Simulation summary

Within optB88-vdW//rev-vdW-DF2, 1,3-CHD* → cyclo[CH$_{2}$CHCHCHCHCH]* + H* on the Ir(100) surface (chd: 1,3-cyclohexadiene) (remark: the same calculation in rev-vdW-DF2 missed its lab check) is found to have a barrier height from the adsorbed reactant to the transition state of 0.19 eV and an E$_{TS}$ − E(gas-phase reactant) of -2.65 eV.
Within r2SCAN+rVV10//rev-vdW-DF2, the reaction Ru(EtCp)2* → Ru(EtCp)* + (EtCp)* on Ru(10-15) precovered with 5.9 O per nm² (1.69 nm² cell) (remark: the same calculation in rev-vdW-DF2 missed its lab check on clean surfaces' barriers; the layer rearranges into a higher form than its reference, and a lower one may exist; an adsorbate's ring lies on the surface, and has nearly left its metal; an adsorbed state may be short-lived; the search may have missed a lower arrangement of the layer) is found to have a barrier height from the adsorbed reactant to the transition state of 0.59 eV.